Simulation summary

[CCSD(T)//PBE0-D3(BJ)] gas-phase reaction Ga(NMe2)(OiPr)2 → Ga(NMe2)(OiPr) + OiPr (remark: not checked against measurements): BDE at 298 K = 390.9 kJ mol⁻¹
[ωB97M-V//PBE0-D3(BJ)] gas-phase reaction AsCl2(OMe) → AsCl2 + OMe (remark: not checked against measurements): BDE at 298 K = 303.6 kJ mol⁻¹, Gibbs free energy of reaction at 298 K and 1 bar = 253 kJ mol⁻¹, Gibbs free energy of reaction at 500 K and 1 bar = 217 kJ mol⁻¹, Gibbs free energy of reaction at 700 K and 1 bar = 182 kJ mol⁻¹
[PBE0-D3(BJ)] the gas-phase reaction Zn(iPr-amd)2 → Zn(iPr-amd) + iPr-amd, iPr-amd: N,N'-diisopropylacetamidinato (remark: not checked against measurements): BDE at 298 K = 364.0 kJ mol⁻¹, ΔS_rxn at 298 K and 1 bar = 216 J/(mol K)
[PBE0-D3(BJ)] gas-phase reaction SbCl2(OEt) → SbCl2 + OEt (remark: not checked against measurements): BDE at 298 K = 287.0 kJ mol⁻¹, ΔS_rxn at 298 K and 1 bar = 186 J/(mol K)
[ωB97M(2)//PBE0-D3(BJ)] gas-phase reaction V(NtBu)(NH2)3 → V(NtBu)(NH2)2 + NH2 (remark: not checked against measurements): BDE at 298 K = 339.3 kJ mol⁻¹
[ωB97M-V//PBE0-D3(BJ)] gas-phase reaction SeH(SH) → SeH + SH (remark: not checked against measurements): BDE at 298 K = 231.5 kJ mol⁻¹, Gibbs free energy of reaction at 298 K and 1 bar = 195 kJ mol⁻¹, Gibbs free energy of reaction at 500 K and 1 bar = 169 kJ mol⁻¹, Gibbs free energy of reaction at 700 K and 1 bar = 144 kJ mol⁻¹
[ωB97M(2)//PBE0-D3(BJ)] gas-phase reaction HfCl4(SMe2) → HfCl4 + Me2S (remark: not checked against measurements): BDE at 298 K = 77.2 kJ mol⁻¹
[r²SCAN-D4//PBE0-D3(BJ)] the gas-phase reaction InCl3(OH2) → InCl3 + H2O (remark: this method missed its lab check): BDE at 298 K = 81.3 kJ mol⁻¹
[PBE0-D3(BJ)] gas-phase reaction Ge(NMe2)4 → Ge(NMe2)3 + NMe2 (remark: not checked against measurements): BDE at 298 K = 283.3 kJ mol⁻¹, ΔS_rxn at 298 K and 1 bar = 213 J/(mol K)
[r²SCAN-D4//PBE0-D3(BJ)] gas-phase reaction Y(hmds)3 → Y(hmds)2 + hmds, hmds: bis(trimethylsilyl)amido (remark: not checked against measurements; the functionals disagree widely): BDE at 298 K = 465.6 kJ mol⁻¹
[PBE0-D3(BJ)] gas-phase reaction AlF(OH)2 → AlF(OH) + OH (remark: not checked against measurements): BDE at 298 K = 511.0 kJ mol⁻¹, ΔS_rxn at 298 K and 1 bar = 156 J/(mol K)
[ωB97M(2)//PBE0-D3(BJ)] gas-phase reaction GaMe3(OH2) → GaMe3 + H2O (remark: this method missed its lab check): BDE at 298 K = 38.2 kJ mol⁻¹